Computed values

- monoclinic titanium orthosilicate (TiSiO₄) (P2/c, monoclinic): DFT-PBEsol (remark: doubtful) hole mass (harmonic mean over directions) 1.627 m_e
- tetragonal AgZnVO₄ (I4̄, tetragonal): DFT (r2SCAN) (remark: doubtful) hole mass (harmonic mean over directions) 5.766 m_e
- rhombohedral ordered Mg₀.₆Hg₀.₄Te (R3m, rhombohedral): DFT-PBEsol hole mass (harmonic mean over directions) 0.127 m_e
- monoclinic CaCdZnTe₂Se (C2, monoclinic): DFT (r2SCAN) hole mass (harmonic mean over directions) 1.117 m_e
- tetragonal AsOBr (P4/nmm, tetragonal): DFT (LDA) hole mass (harmonic mean over directions) 0.652 m_e
- rhombohedral AgRhS₂ (R3̄m, rhombohedral): DFT (r2SCAN) hole mass (harmonic mean over directions) 0.923 m_e
- tetragonal TiSiC₂ (P4̄m2, tetragonal): SCAN+rVV10 hole mass (harmonic mean over directions) 1.234 m_e
- Fr2RbH3 (I4/mmm): SG4 hole mass (harmonic mean over directions) 0.594 m_e, shear modulus (Hill average) 7.72 GPa, Young's modulus (Hill average) 18.18 GPa, elastic constant C11 18.95 GPa, elastic constant C12 7.02 GPa
- rhombohedral Ag₂CaSnCl₆ (R3, rhombohedral): DFT (r2SCAN) (remark: doubtful) hole mass (harmonic mean over directions) 1.744 m_e
- triclinic Na₂ScInI₄Br₂ (P1̄, triclinic): r²SCAN-L hole mass (harmonic mean over directions) 1.501 m_e
- tetragonal Ba₂Ca₂As₂O (I4/mmm, tetragonal): SOGGA hole mass (harmonic mean over directions) 0.179 m_e
- trigonal SrCa₂Mg₆Sb₆ (P3̄1m, trigonal): BLYP hole mass (harmonic mean over directions) 0.234 m_e, energy of mixing from CaMg2Sb2 and SrMg2Sb2 in the P-3m1 structure 3.482 meV/atom